First-principles data

[rev-vdW-DF2 with HSE06 band edges] cadmium(II) telluride, Be_Cd defect, each chemical potential set to the energy per atom of the pure element (remark: not checked against measurements): formation energy (E_F = E_g/2) = 0.23 eV, preferred defect charge q with the electron chemical potential at mid-gap = 0.00 e
[B3LYP-D4/C-PCM] aqueous Ti–N bond cleavage by H2O2 (O–O bond intact) in the Ti(OH)3-NHTi(OH)3 cluster model of an oxidized titanium nitride surface, 3 additional explicit waters, etchant concentration 1 mol/L, via initial coordination of the entering group to the metal (remark: this method missed its lab check; the metal has fewer neighbors than in many solids, so may react far more easily than its film; the metal may hold too few waters; ωB97M-V's barriers on metals are below measured ones; forms with a further bridge, which can be much lower, were left out): free energy rise between the two structures that determine the ωB97M-V barrier (25 °C) = 33.9 kJ mol⁻¹
[ωB97M-V//ωB97X-D3(BJ)] gaseous PdCl(cod), name: chloro(1,5-cyclooctadiene)palladium (remark: not checked against measurements): adiabatic EA (anion rearranges during geometry optimization) = 1.88 eV
[HSE06 ΔSCF on r2SCAN geometries] non-crystalline In-Ga oxide of metal composition In:Ga = 3:1, Ga atom (neighbours O at 1.89, 1.91, 1.94 and 2.05 Å; H at 1.65 Å; nearest metal In at 3.15 Å; 1.65 Å from the defect) at an O vacancy holding two H (charge 0; as two H on metals; the missing O was bonded to 3 In and 1 Ga; nearest metals Ga at 2.1 Å, In at 2.2 Å, In at 2.2 Å, In at 2.3 Å and In at 3.6 Å) (remark: not checked against measurements; a learned potential made the glass): ΔBE(Ga 2p) relative to the Ga mean in the defect-free film = 0.05 eV
[r2SCAN meta-GGA] non-crystalline In–Ga–Zn oxide with [In]:[Ga]:[Zn] = 1:4:1, O atom (bonded to 1 Ga and 2 Zn at 1.90 to 1.98 Å), no defects, quench #3 (remark: such values missed their lab check; a learned potential made the glass): nuclear quadrupole coupling constant C_Q of ¹⁷O = 3.68 MHz, electric-field-gradient (EFG) asymmetry η = 0.69
[r2SCAN+rVV10] hydroxylated alpha-Al2O3 (0001) carrying 15.3 × 10¹⁴ bridging OH/cm², band of the O-H stretch of hydrogen-bonded OH bonded to two Al (one mode per cell) at the reacting site before the step Ru(dmbd)(CO)3 → Ru(dmbd)(CO)2* + CO (dmbd = 2,3-dimethylbutadiene), 1.4 nm² surface cell (remark: not checked against measurements): infrared band strength per cell for out-of-plane polarisation = 0.3 km/mol
[HSE06-D3(BJ)//r2SCAN+rVV10] a-SiO2 with a surface fluorine concentration of 4.1 at./nm², etch step (*O)SiF3 + HF(g) → *OH + SiF4(g) (HF breaking the last Si-O back bond; once the site has reacted with 2 HF), Si site, reactant r(Si-F) = 1.56, 1.57, 1.57 Å and r(Si-O) = 1.60 Å, rupture of the 1.60 Å bond, A_cell = 1.45 nm² (remark: one edge is a state of the slab's back; one patch of a glass that a learned potential made; one site of one small amorphous model; the surface is metastable, as it has a lower form): calculated E_gap (thin slab, incl. surface states, before reaction) = 7.71 eV, pre-reaction highest occupied energy level of the slab with respect to vacuum = -9.67 eV, energy of the lowest unoccupied state of the initial slab, referenced to vacuum = -1.96 eV, calculated electronic gap of the thin slab model at the TS geometry, counting surface states = 7.68 eV, calculated post-step slab gap (thin slab, incl. surface states, free of gaseous products) = 7.61 eV, E_HOMO of the reacted slab (E_vac = 0, any gas product removed) = -9.43 eV
[rev-vdW-DF2] amorphous InGaZnO4 with 6.9 OH per nm², band of the Ga-O stretch of OH bonded to Ga and W (mixed with the antisymmetric W-F stretch of F bonded to W; Ga-F stretch of F bonded to Ga and W; one mode per cell) at the reacting site before the step O-WF5* + H2O → O-WF4(OH)* + HF (earlier: WF6 binds at O-H and loses F as HF), 1.2 nm² cell (remark: one small patch, and a learned potential made the glass): mean bond distance of the stretching bonds = 1.981 angstrom
[r2SCAN meta-GGA] non-crystalline In–Ga–Zn oxide with [In]:[Ga]:[Zn] = 2:1:3, O atom (bonded to 2 In, 1 Ga and 1 Zn; 2.55 Å from the defect) at an O vacancy (charge 0; the missing O was bonded to 1 Ga and 3 Zn; nearest metals Ga at 1.6 Å, Zn at 1.7 Å, Zn at 1.9 Å, Zn at 2.4 Å and Zn at 3.4 Å) (remark: not checked against measurements; a learned potential made the glass; with the core hole its sign may differ): initial-state O 1s binding energy relative to the average for oxygen in the defect-free film = 0.03 eV, initial-state contribution to the O 1s binding energy shift, referenced to the same atom with no defect present = 0.08 eV
[optB88-vdW//rev-vdW-DF2] decomposition of adsorbed cyclic CCH2CHCHCHCHCH2CH into adsorbed cyclic CCCH2CHCHCHCHCH2 plus adsorbed H on θ-CuAl2(101) with Al/Cu termination (remark: the same calculation in rev-vdW-DF2 missed its lab check; the surface itself rearranges): E_TS − E_IS, with the adsorbed reactant as initial state = 1.40 eV
[PBEsol on rescaled r2SCAN geometries] Os2Al3 (space group I4/mmm), unsupported (101) film with a thickness of 0.36 nm, made, 6 atomic planes, both surfaces truncated at the Al plane 0.59 Å above the next Al plane, current in the [1-1-1] direction at 300 K (remark: not checked against measurements): ballistic conductance per unit width at E − E_F = -0.2 eV = 1.06 G₀/nm, ballistic conductance per unit width at E − E_F = -0.1 eV = 1.09 G₀/nm, ballistic conductance per unit width at E − E_F = +0.1 eV = 1.42 G₀/nm, ballistic conductance per unit width at E − E_F = +0.2 eV = 1.06 G₀/nm
[HSE06 hybrid DFT] N_O defect in a-Ga-Zn-O (Ga/Zn = 1/2) (remark: a learned potential made the glass; not checked against measurements, and a related check on crystals missed; a single hole may be bound too weakly): SD of the effective U over sites = 0.54 eV
[ωB97M-V/SMD//B3LYP-D4] aqueous cleavage of the Si-Si bond of Si(NH2)3-SiH3 (a cluster model of silicon-rich nitride) by water, associative route in pure H₂O, 3 explicit waters in addition to the reactants (remark: this method missed its lab check): electronic energy of the pre-reaction complex with respect to the separated reactants = -40.8 kJ mol⁻¹, electronic energy of the first saddle point (Si–O bond making with H transfer) relative to the separated-reactant asymptote = 20.4 kJ mol⁻¹, ΔE_el (separated reactants → INT1 adduct) = -76.4 kJ mol⁻¹, E_elec of the Si–Si cleavage transition state TS2 relative to the sum of the isolated reactant energies = -15.7 kJ mol⁻¹, electronic energy of the second intermediate (bond cleaved, new group on the central atom) relative to the separated reactants = -27.8 kJ mol⁻¹, ΔE_el of the H-transfer transition state TS3 vs. separated reactants = -17.9 kJ mol⁻¹
[r2SCAN ΔSCF on r2SCAN+rVV10 geometries] hydroxylated wurtzite ZnO(0001), with 5.6 bridging OH per nm², surface Zn atom (bonded to 4 O; 1.3 Å below the adsorbate-free surface's top heavy atom; one of 2 alike) beside the adsorbed product of the step O-ZnMe* + H2O → O-Zn(OH)* + CH4 (earlier: ZnMe2 binds at O-H and loses Me as CH4), coverage 0.92 per nm² (remark: its lab check passed, but had no case like this; the slab has an unscreened polarization field; the slab's own field lowers the top's lines by roughly 0.2 eV against the substrate's; its calibration, in a metal, may not carry over; the product may have lower forms): E_B(Zn 2p3/2) (adsorbate-free surface E_vac = 0, calibrated to one experimental line) = 1024.40 eV
[HSE06 on r2SCAN+rVV10 geometries] Al/H co-substituted polar orthorhombic HfO2, Al at 3.12% of the cation sublattice and H at 1.56% of the anion sublattice, zero stress, single Hf31AlO63H SQS, homogeneous polarization switching via the tetragonal phase (remark: the tetragonal structure is distorted): calculated E_g (at the transition state) = 6.17 eV
[DD-PBE0 on r2SCAN geometries] Ni atom inserted into amorphous SnO2, in charge state +2, E_F = (E_VBM + E_CBM)/2, averaged over the most favourable site per cell (remark: not checked against measurements; a learned potential made the glass; charge or spin leaves the guest in some cells; an electronic state is unsure): solution energy referenced to the isolated Ni atom = -7.52 eV